Simulation summary

[r2SCAN+rVV10//rev-vdW-DF2] Mo(CH3NCH2)(N(CH3)2)3 adsorbed on Mo/N-terminated β-Mo2N(001) (remark: the same calculation in rev-vdW-DF2 missed its lab check): formation energy relative to Mo(s), CH4(g), NH3(g) and H2(g) = 5.59 eV
[r2SCAN+rVV10//rev-vdW-DF2] adsorbed Ru(cyclo-CCHCHCHCHCH) on the (10-11) facet of ruthenium (remark: the same calculation in rev-vdW-DF2 missed its lab check): formation energy with Ru(s), CH4(g) and H2(g) as reference states = 5.88 eV
[DFT-r2SCAN] O interstitial in an amorphous In-Zn mixed oxide (In:Zn = 1:5 by moles of metal), at a site where it rests at charge 0 as a peroxide ion, with O bonded to Zn at 1.99 Å, Zn at 2.01 Å, Zn at 2.30 Å, and O bonded to Zn at 1.96 Å, Zn at 2.05 Å, Fermi level at the conduction band minimum, against ½O2 (remark: a learned potential made the glass; not checked against measurements, and a related check on crystals missed; one site in one model; in a larger cell the conduction band may take its electrons): E_f (q = -2) = 0.28 eV
[r2SCAN+rVV10//rev-vdW-DF2] Rh(CH3CH(CH2)CH3)(CO)2 adsorbed on the Al/Rh-terminated RhAl(110) surface (remark: the same calculation in rev-vdW-DF2 missed its lab check): formation energy relative to Rh(s), CH4(g), H2O(g) and H2(g) = 5.38 eV
[DD-PBE0] self-trapped holes (a peroxide at charge +2) in amorphous InGaZnO4 of low density (5.24 g/cm³), mean over sites at the top of the valence band, Fermi level at the conduction band minimum, against the perfect film (remark: a learned potential made the glass; not checked against measurements, and a related check on crystals missed): E_f (q = +2) = 4.82 eV
[RPBE//rev-vdW-DF2] cyclo[CCH(O)CH2CH2CCHCH2CH] adsorbed on Ir(111) (remark: the same calculation in rev-vdW-DF2 missed its lab check): ΔEf (vs. H2O(g), CH4(g), H2(g)) = 10.14 eV
[rev-vdW-DF2] CH3NHC on Mo(110) (remark: this method missed its lab check): ΔEf (vs. CH4(g), NH3(g), H2(g)) = 1.11 eV
[DFT-r2SCAN] O vacancy holding one H in amorphous In-Zn oxide (In:Zn = 1:1), averaged over sites, Fermi level at EC, chemical potentials from ½O2 and ½H2 (remark: a learned potential made the glass; not checked against measurements): E_f (q = +1) = 2.56 eV
[r2SCAN+rVV10//rev-vdW-DF2] Pt(CH2)(CH3) adsorbed on Si-terminated PtSi(011) (axes b < a < c) (remark: the same calculation in rev-vdW-DF2 missed its lab check): formation energy with Pt(s), CH4(g) and H2(g) as reference states = 1.31 eV
[r2SCAN+rVV10//rev-vdW-DF2] atomic N adsorbed on Si-terminated MnP-type RhSi(011) (axes b < a < c) (remark: the same calculation in rev-vdW-DF2 missed its lab check): ΔEf [NH3(g)/H2(g) reference] = 1.72 eV
[optB88-vdW//rev-vdW-DF2] adsorbed COOH on Al/Ni-terminated NiAl(110) (remark: the same calculation in rev-vdW-DF2 missed its lab check): ΔEf (vs. H2O(g), CH4(g), H2(g)) = 1.27 eV
[optB88-vdW//rev-vdW-DF2] CNH2 on Si-terminated HfSi(210) (b < c < a setting) (remark: the same calculation in rev-vdW-DF2 missed its lab check): ΔEf (vs. CH4(g), NH3(g), H2(g)) = 1.17 eV
[optB88-vdW//rev-vdW-DF2] CH on Ni(111) (remark: the same calculation in rev-vdW-DF2 missed its lab check): ΔEf [CH4(g)/H2(g) reference] = 1.03 eV
[HISS] substitutional Cl on the O site in amorphous In-Ga-O (In:Ga = 1:1), O site, d(O–Ga) = 1.84, 1.84 Å and d(O–In) = 2.18 Å in the pristine structure, EF = E_CBM, chemical potentials from ½Cl2 and ½O2 (remark: a learned potential made the glass; not checked against measurements; one site in one model): E_f (q = +1) = 2.65 eV
[HISS] interstitial oxygen in amorphous indium gallium zinc oxide (In:Ga:Zn = 1:3:6), at a site where it rests at charge 0 as a peroxide ion, with O bonded to Ga at 2.25 Å, In at 2.27 Å, and O bonded to Ga at 1.92 Å, Zn at 2.03 Å, Zn at 2.27 Å, Fermi level at the conduction band minimum, against ½O2 (remark: a learned potential made the glass; not checked against measurements, and a related check on crystals missed; a single hole may be bound too weakly; one site in one model): E_f (q = -1) = -0.16 eV
[HSE06 (relaxed in HSE06)] substitutional F at the O site in a-InGaZnO with In:Ga:Zn = 4:2:3, Fermi level at the conduction band edge, reference states ½F2 and ½O2, oxygen site with original nearest neighbors Zn (1.94 Å) and In (2.12, 2.24, 2.28 Å) (remark: a learned potential made the glass; not checked against measurements; one site in one model): E_f (q = +1) = -1.07 eV, E_f (q = -1) = -0.21 eV
[DFT-r2SCAN] interstitial F in amorphous In-Ga oxide (In:Ga = 2:1), at a site where it rests at charge -1 as a fluoride ion, with F bonded to Ga at 1.93 Å, In at 2.18 Å, In at 2.48 Å, Fermi level at the conduction band minimum, against ½F2 (remark: a learned potential made the glass; not checked against measurements; one site in one model; includes a lasting rearrangement of the glass): E_f (q = -1) = -2.58 eV
[DD-PBE0] O-O dimer formed by self-trapped holes (peroxide, defect charge +2) in an amorphous oxide with cation ratio In:Ga:Zn = 4:1:1, at most a few Å from an O site at E_VBM, starting coordination 3 × In (r = 2.05, 2.11, 2.15 Å), μe at the CBM, vs. the perfect film (remark: a learned potential made the glass; not checked against measurements, and a related check on crystals missed; one site in one model): E_f (q = +2) = 3.31 eV
[r2SCAN+rVV10//rev-vdW-DF2] TiCp adsorbed on Si-terminated TiSi(210) (axes b < c < a) (remark: the same calculation in rev-vdW-DF2 missed its lab check): formation energy with Ti(s), CH4(g) and H2(g) as reference states = 4.66 eV
[DFT-HSE06] F on O's site in amorphous Ga-Zn oxide (Ga:Zn = 1:5), at an O site originally bonded to Zn at 1.82 Å, Zn at 2.05 Å, Zn at 2.12 Å, Zn at 2.18 Å, Fermi level at the conduction band minimum, against ½F2 and ½O2 (remark: a learned potential made the glass; not checked against measurements; one site in one model): E_f (q = +1) = -0.65 eV, E_f (q = -1) = -0.33 eV
[rev-vdW-DF2] atomic C adsorbed on Ni-terminated δ-Ni2Si(100) (axes b < a < c) (remark: this method missed its lab check): ΔEf [CH4(g)/H2(g) reference] = 2.48 eV
[RPBE//rev-vdW-DF2] CH2OH on CO-precovered Rh(111) (9.9 CO/nm²), periodic surface cell of 1.01 square nanometres (remark: the same calculation in rev-vdW-DF2 missed its lab check on clean surfaces): ΔEf (vs. CH4(g), H2O(g), H2(g)) = 2.62 eV, shift in adsorption energy vs. the clean surface (positive if weaker) = 0.87 eV
[optB88-vdW//rev-vdW-DF2] adsorbed SiHCl2 on Co/Si-terminated CoSi(100) (remark: the same calculation in rev-vdW-DF2 missed its lab check): ΔEf (vs. HCl(g), SiH4(g), H2(g)) = -2.99 eV
[DD-PBE0] substitutional N at the O site in a-InGaZnO with In:Ga:Zn = 1:3:2, O site, d(O–Ga) = 1.84, 1.85 Å and d(O–Zn) = 1.99 Å in the pristine structure, EF = E_CBM, chemical potentials from ½N2 and ½O2 (remark: a learned potential made the glass; not checked against measurements, and a related check on crystals missed; one site in one model): E_f (q = +1) = 6.23 eV, E_f (q = -1) = 3.18 eV
[DFT-r2SCAN] Cl on O's site in amorphous In-Zn oxide (In:Zn = 1:2), at an O site originally bonded to Zn at 1.96 Å, Zn at 2.03 Å, In at 2.06 Å, In at 2.46 Å, Fermi level at the conduction band minimum, against ½Cl2 and ½O2 (remark: a learned potential made the glass; not checked against measurements; one site in one model; a lower form of another sort isn't counted): E_f (q = +1) = 0.82 eV
[DFT-HSE06] substitutional F at the O site in a-InGaZnO with In:Ga:Zn = 1:2:1, O site, d(O–Ga) = 1.85, 1.86 Å and d(O–In) = 2.22 Å in the pristine structure, EF = E_CBM, chemical potentials from ½F2 and ½O2 (remark: a learned potential made the glass; not checked against measurements; one site in one model): E_f (q = +1) = -0.75 eV, E_f (q = -1) = 0.37 eV
[rev-vdW-DF2] Mo(CO)2 adsorbed on Mo/Si-terminated tetragonal MoSi2(110) (remark: this method missed its lab check): formation energy relative to Mo(s), CH4(g), H2O(g) and H2(g) = 2.93 eV
[DFT-r2SCAN] one added water molecule (whole or as two hydroxyls) in amorphous In-Zn oxide (In:Zn = 1:3), at a site beside a void where it rests at charge 0 as two hydroxyls, with O bonded to Zn at 2.00 Å, Zn at 2.02 Å, Zn at 2.04 Å, and O bonded to In at 2.16 Å, Zn at 2.21 Å, Zn at 2.26 Å, Fermi level at the conduction band minimum, against water vapour (remark: a learned potential made the glass; not checked against measurements, and a related check on crystals missed; without dispersion; one site in one model): E_f (q = 0) = -1.19 eV
[DFT-HSE06] substitutional N on the O site in amorphous Ga-Zn-O (Ga:Zn = 1:1), O site, d(O–Ga) = 1.83, 1.88 Å and d(O–Zn) = 1.99 Å in the pristine structure, EF = E_CBM, chemical potentials from ½N2 and ½O2 (remark: a learned potential made the glass; not checked against measurements, and a related check on crystals missed; one site in one model): E_f (q = +1) = 5.73 eV, E_f (q = -1) = 3.15 eV
[RPBE//rev-vdW-DF2] Pt(MeCp) adsorbed on Pt(111) (remark: the same calculation in rev-vdW-DF2 missed its lab check): formation energy with Pt(s), CH4(g) and H2(g) as reference states = 6.78 eV
[RPBE] aluminum [Fm-3m], Al_i defect, Al-Al dumbbell on the Al site, approximately along ⟨100⟩ (remark: not checked against measurements): energy of formation = 2.66 eV
[optB88-vdW//rev-vdW-DF2] atomic N adsorbed on Al-terminated Al3Ta(110) (remark: the same calculation in rev-vdW-DF2 missed its lab check): ΔEf [NH3(g)/H2(g) reference] = -0.17 eV